First-principles data

bare Cu(111), N atom (bonded to 2 C and Zr; N-C 1.45 to 1.46 Å, N-Zr 2.08 Å) of intact adsorbed Zr(NEtMe)4, coverage 0.67 per nm² / r²SCAN ΔSCF on r²SCAN+rVV10 geometries (remark: not checked against measurements; the hole is probably overscreened in this small cell; a charge-transfer final state, so the main line may lie higher) / core-level N 1s binding-energy shift (relative to N bonded to 2 C and Zr in gaseous Zr(NEtMe)4, after adding the adsorbate-free surface's work function) 0.04 eV / final-state (screening) part of the N 1s shift (relative to N bonded to 2 C and Zr in gaseous Zr(NEtMe)4, after adding the adsorbate-free surface's work function) -1.48 eV
bare InP(110), N atom (bonded to 2 C and Hf; one of 2 alike) of intact adsorbed Hf(NMe2)4, coverage 0.68 per nm² / HSE06 ΔSCF on r²SCAN+rVV10 geometries (remark: not checked against measurements) / core-level N 1s binding-energy shift (relative to N bonded to 2 C and Hf in gaseous Hf(NMe2)4) -0.12 eV
(0001) face of alpha-phase Al₂O₃, hydroxylated to 5.1 terminally bound and 5.1 bridge-bonded OH per nm², N atom (in C9H24HfN3; bonded to 2 C and Hf; one of 3 alike) of the adsorbed product of the step O-H* + Hf(NEtMe)4 → O-Hf(NEtMe)3* + HNEtMe, surface concentration Γ = 0.73 nm⁻² / HSE06 ΔSCF on r²SCAN+rVV10 geometries (remark: not checked against measurements; the product may have lower forms) / core-level N 1s binding-energy shift (relative to N bonded to 2 C and Hf in gaseous Hf(NEtMe)4) -0.32 eV
ZB GaAs, pair made of zinc replacing gallium and nitrogen replacing arsenic, charge -1, atom: N with 3 Ga at 2.02 Å and 1 Zn at 2.12 Å, part of the defect / PBEsol ΔSCF on r²SCAN geometries (remark: such values missed their lab check; one k-point can split like atoms by about 0.3 eV) / core-level N 1s binding-energy shift (relative to N on As's site at charge 0) -0.46 eV
ordered Hf₀.₅Zr₀.₅O₂ [Pc, No. 7], pair made of yttrium replacing zirconium and nitrogen replacing oxygen, polar orthorhombic phase, Hf and Zr in alternate (001) planes, charge +2, on the O site with 2 Hf at 2.04 to 2.13 Å and 1 Zr at 2.17 Å, atom: N with 2 O at 1.47 to 1.48 Å and 2 Hf at 2.11 to 2.27 Å, part of the defect / HSE06 ΔSCF on r²SCAN geometries (remark: such values missed their lab check) / core-level N 1s binding-energy shift (relative to N on O's site at charge -1) 6.33 eV
bare W(110), N atom (bonded to 2 C and Si) of intact adsorbed SiH3(NiPr2), coverage 0.88 per nm² / PBEsol ΔSCF on r²SCAN+rVV10 geometries (remark: not checked against measurements; partly dissociated, with a bond stretched by over 18%; at best metastable, as a reacted form is lower) / core-level N 1s binding-energy shift (relative to N bonded to 2 C and Si in gaseous SiH3(NiPr2), after adding the adsorbate-free surface's work function) -0.71 eV
a-SiO₂ with CH₃ bonded to surface Si at 4.1 groups/nm², N atom (in a molecule with no bond to the surface; bonded to 2 C and Zr; one of 3 alike) of intact adsorbed ZrCp(NMe2)3, surface concentration Γ = 0.69 nm⁻² / r²SCAN ΔSCF on r²SCAN+rVV10 geometries (remark: not checked against measurements; one small patch, and a learned potential made the glass) / core-level N 1s binding-energy shift (relative to N bonded to 2 C and Zr in gaseous ZrCp(NMe2)3, a mean over 3 such atoms) -0.74 eV / initial-state part of the N 1s shift (relative to N bonded to 2 C and Zr in gaseous ZrCp(NMe2)3, a mean over 3 such atoms) -0.05 eV / final-state (screening) part of the N 1s shift (relative to N bonded to 2 C and Zr in gaseous ZrCp(NMe2)3, a mean over 3 such atoms) -0.69 eV
Si₃N₄/Al₀.₂₅Ga₀.₇₅N stack with interfaces on the polar Al₀.₂₅Ga₀.₇₅N faces, N atom (bonded to 1 H at 1.01 Å and 3 Ga at 1.95 to 1.96 Å; bonded to the added H; 4.0 Å into the Al0.25Ga0.75N from the interface at the metal face (0001) of Al0.25Ga0.75N) at interstitial H (charge +1; 3.9 Å into the Al0.25Ga0.75N from the interface at the metal face (0001) of Al0.25Ga0.75N) in a stack / PBEsol ΔSCF on HSE06 geometries (remark: atoms' shifts narrowly missed their lab check; one small model of the interface) / core-level N 1s binding-energy shift (relative to the mean line inside the Al0.25Ga0.75N without the defect) 1.19 eV / initial-state part of the N 1s shift (relative to the mean line inside the Al0.25Ga0.75N without the defect) 0.95 eV / final-state (screening) part of the N 1s shift (relative to the mean line inside the Al0.25Ga0.75N without the defect) 0.24 eV
(-111)-oriented monoclinic ZrO₂ after surface hydroxylation (4.5 × 10¹⁴ OH/cm² in bridging sites), N atom (in C3H9NOZr; bonded to 2 C and Zr) of the adsorbed product of the step (O)2Zr(NEtMe)2* + H2O → (O)2Zr(NEtMe)(OH)* + HNEtMe (earlier: Zr(NEtMe)4 binds at O-H and loses NEtMe as HNEtMe, then the grafted group loses NEtMe as HNEtMe to another O-H), surface concentration Γ = 0.75 nm⁻² / PBEsol ΔSCF on r²SCAN+rVV10 geometries (remark: not checked against measurements; the product may have lower forms) / core-level N 1s binding-energy shift (relative to N bonded to 2 C and Zr in gaseous Zr(NEtMe)4) -0.42 eV
h-BN, carbon replacing nitrogen, at the measured lattice, charge +1, atom: N with 3 B at 1.43 to 1.46 Å, 2.5 Å from the defect / r²SCAN ΔSCF (remark: such values missed their lab check; less sure, as charge may have moved towards the hole) / core-level N 1s binding-energy shift (relative to the perfect crystal) 0.63 eV / final-state (screening) part of the N 1s shift (relative to the perfect crystal) -0.33 eV
2H-AlN, pair made of a nitrogen vacancy and gallium replacing aluminum, charge +3, atom: N with 1 Ga at 1.86 Å and 3 Al at 1.89 to 1.93 Å, 1.9 Å from the defect / HSE06 ΔSCF on r²SCAN geometries (remark: such values missed their lab check) / core-level N 1s binding-energy shift (relative to the perfect crystal) 1.75 eV
o-phase Hf₀.₅Zr₀.₅O₂ MIM stack with TiN(111) as both electrodes, N atom (bonded to 3 Ti at 2.13 to 2.16 Å and 2 Zr at 2.17 to 2.28 Å; 2.9 Å from the defect's centre; 1.3 Å outside the electrode's outer plane that the polarization points towards) at F on O's site (1.1 Å outside the electrode's outer plane that the polarization points towards) in a stack / r²SCAN ΔSCF (remark: atoms' shifts narrowly missed their lab check; one small model of the interface; includes a wider rearrangement of the stack; atoms move off their sites; the stack's own moments are left out) / core-level N 1s binding-energy shift (relative to the same atom without the defect) -0.58 eV
SiO₂ on (1-100) GaN, N atom (bonded to 4 Ga at 1.95 to 1.97 Å; 3.2 Å from the defect's centre; 3.4 Å into the GaN from the interface) at an N vacancy (charge +1; 4.4 Å into the GaN from the interface) in a stack / HSE06 ΔSCF (remark: atoms' shifts narrowly missed their lab check; one small model of the interface) / core-level N 1s binding-energy shift (relative to the mean line inside the GaN without the defect) 0.55 eV
bare (111)-oriented platinum surface, N atom (in H3N2; bonded to 2 H and N, and to Pt of the surface) of the adsorbed product of the step N2H4 → NHNH2* + H* (N2H4 dissociates at a bond to H), surface concentration Γ = 0.94 nm⁻² / PBEsol ΔSCF on r²SCAN+rVV10 geometries (remark: not checked against measurements; the program warned about the relaxation's electronic state; the product may have lower forms) / core-level N 1s binding-energy shift (relative to N bonded to 2 H and N in gaseous N2H4, after adding the adsorbate-free surface's work function) 0.53 eV
nitrided GeO2 on Ge(001), N atom (bonded to 3 Ge at 1.82 to 1.88 Å; 3.7 Å from the defect's centre; 0.9 Å into the amorphous GeO2 from the interface) at a Ge dangling bond (backed by three Ge) (charge 0; spin moment 1 μB; 0.9 Å into the Ge from the interface) in a stack / r²SCAN ΔSCF on HSE06 geometries (remark: atoms' shifts narrowly missed their lab check; one small model of the interface; the mean of any spin-split line) / core-level N 1s binding-energy shift (relative to the same atom without the defect) -0.05 eV
bare (110)-oriented tantalum surface, N atom (in N2; bonded to N, and to 3 Ta of the surface; one of 2 alike) of reacted N2O (split into N2 (on Ta) and O (on Ta)), surface concentration Γ = 0.81 nm⁻² / r²SCAN ΔSCF on r²SCAN+rVV10 geometries (remark: not checked against measurements; other products may be lower) / core-level N 1s binding-energy shift (relative to N bonded to N in gaseous N2O, after adding the adsorbate-free surface's work function) -5.55 eV / initial-state part of the N 1s shift (relative to N bonded to N in gaseous N2O, after adding the adsorbate-free surface's work function) -0.42 eV / final-state (screening) part of the N 1s shift (relative to N bonded to N in gaseous N2O, after adding the adsorbate-free surface's work function) -5.13 eV
TaN(001)/a-Al₂O₃/TaN(001) MIM structure with 4.8 added oxygen atoms per nm², N atom (bonded to 6 Ta at 2.17 to 2.29 Å; bonded to the added Ta; in the electrode's outer plane) at Ta on Al's site (2.4 Å into the amorphous Al2O3 from the electrode's outer plane) in a stack / r²SCAN ΔSCF (remark: atoms' shifts narrowly missed their lab check; one small model of the interface; the stack has a lower, rebuilt form) / core-level N 1s binding-energy shift (relative to the same atom without the defect) -0.20 eV
Al₀.₂₅Ga₀.₇₅N/GaN(0001) with the Al₀.₂₅Ga₀.₇₅N coherently strained to the substrate, N atom (bonded to 4 Ga at 1.93 to 1.97 Å; 3.2 Å from the defect's centre; 3.6 Å into the GaN from the interface at the N face (000-1) of GaN) at an N vacancy (charge +1; 3.6 Å into the GaN from the interface at the N face (000-1) of GaN) in a stack / HSE06 ΔSCF (remark: atoms' shifts narrowly missed their lab check; one small model of the interface; the alloy is an ordered stand-in) / core-level N 1s binding-energy shift (relative to the mean line inside the GaN without the defect) 0.39 eV
(001)Si/Si₃N₄ structure, N atom (bonded to 3 Si at 1.74 to 1.79 Å; 2.7 Å from the defect's centre; 0.4 Å into the Si from the interface) at an N vacancy with added 2 F (charge 0; spin moment 1 μB; at the interface) in a stack / HSE06 ΔSCF (remark: atoms' shifts narrowly missed their lab check; one small model of the interface; the mean of any spin-split line) / core-level N 1s binding-energy shift (relative to the same atom without the defect) 0.00 eV
amorphous HfO₂ with 6.7 OH groups/nm², N atom (bonded to H, and to O and 2 Hf of the surface) of intact adsorbed NH, surface concentration Γ = 0.84 nm⁻² / HSE06 ΔSCF on r²SCAN+rVV10 geometries (remark: not checked against measurements; one small patch, and a learned potential made the glass; a bond of the surface opens) / core-level N 1s binding-energy shift (relative to N bonded to 3 H in gaseous NH3) -2.05 eV
hydroxylated rutile SnO₂(110) (OH_t 4.7 nm⁻², OH_br 4.7 nm⁻²), N atom (in C4H12N2Sn; bonded to 2 C and Sn) of the adsorbed product of the step O-H* + O-Sn(NMe2)3* → (O)2Sn(NMe2)2* + HNMe2 (earlier: Sn(NMe2)4 binds at O-H and loses NMe2 as HNMe2), surface concentration Γ = 0.78 nm⁻² / r²SCAN ΔSCF on r²SCAN+rVV10 geometries (remark: not checked against measurements; the product may have lower forms) / core-level N 1s binding-energy shift (relative to N bonded to 2 C and Sn in gaseous Sn(NMe2)4) 0.30 eV / initial-state part of the N 1s shift (relative to N bonded to 2 C and Sn in gaseous Sn(NMe2)4) 1.18 eV / final-state (screening) part of the N 1s shift (relative to N bonded to 2 C and Sn in gaseous Sn(NMe2)4) -0.88 eV
bare Pd(111), N atom (bonded to 2 C and Hf, and to Pd of the surface; one of 2 alike) of intact adsorbed Hf(NMe2)4, coverage 0.95 per nm² / RPBE ΔSCF on r²SCAN+rVV10 geometries (remark: not checked against measurements) / core-level N 1s binding-energy shift (relative to N bonded to 2 C and Hf in gaseous Hf(NMe2)4, after adding the adsorbate-free surface's work function) -0.05 eV
wurtzite GaN [P63mc], As on N's site next to Be on Ga's site, charge +1, atom: N with 1 Be at 1.74 Å, 2 Ga at 2.02 Å and 1 As at 2.22 Å, 1.7 Å from the defect / r²SCAN ΔSCF (remark: such values missed their lab check) / core-level N 1s binding-energy shift (relative to the perfect crystal) 0.90 eV / initial-state part of the N 1s shift (relative to the perfect crystal) 1.45 eV / final-state (screening) part of the N 1s shift (relative to the perfect crystal) -0.55 eV
bare MgO(100), N atom (bonded to 2 C and Si, and to Mg of the surface) of intact adsorbed SiH3(NMe2), coverage 0.71 per nm² / PBEsol ΔSCF on r²SCAN+rVV10 geometries (remark: not checked against measurements) / core-level N 1s binding-energy shift (relative to N bonded to 2 C and Si in gaseous SiH3(NMe2)) -1.30 eV